Simulation summary

DFT (r2SCAN) gives Br bound to the N vacancy in Ti2N (P42/mnm) (Br next to 6 Ti) (remark: not checked against measurements) a binding energy of interstitial Br to the vacancy (positive if they attract, without zero-point energy) of 1.85 eV and a binding energy of interstitial Br to the vacancy (positive if they attract, with zero-point energy) of 1.85 eV.